DFT results

formula, system, functional, remark, result
amorphous In-Ga-Zn oxide (In:Ga:Zn = 1:3:2), nearest metal to an H on metal at an O vacancy holding one H (charge +1), LAK ΔSCF on r²SCAN geometries, not checked against measurements; a learned potential made the glass, 1σ scatter in ΔE_B(Zn 2p) over 4 sites where the atom is Zn 0.16 eV
amorphous In-Zn oxide (In:Zn = 1:2), nearest metal to an H on metal at interstitial H (charge -1), HSE06 ΔSCF on r²SCAN geometries, not checked against measurements; a learned potential made the glass; some sites may ionize in a larger cell; some sites aren't minima in HSE06; some sites include a lasting rearrangement of the glass; most sites probably have a lower form, 1σ scatter in ΔE_B(Zn 2p) over 24 sites where the atom is Zn 0.23 eV
non-crystalline In–Ga–Zn oxide with [In]:[Ga]:[Zn] = 2:1:3, nearest metal to an H on metal at interstitial H (charge -1), HSE06 ΔSCF on r²SCAN geometries, not checked against measurements; a learned potential made the glass; some sites aren't minima in HSE06; some sites include a lasting rearrangement of the glass; most sites probably have a lower form, 1σ scatter in ΔE_B(Zn 2p) over 17 sites where the atom is Zn 0.34 eV
"gallium zinc oxide (amorphous, 5 Ga per 1 Zn)", metal atom (of those within 4 Å) whose 1s level changes most at an O vacancy (charge +2), LAK ΔSCF on r²SCAN geometries, not checked against measurements; a learned potential made the glass; most sites include a lasting rearrangement of the glass, 1σ scatter in ΔE_B(Zn 2p) over 7 sites where the atom is Zn 0.45 eV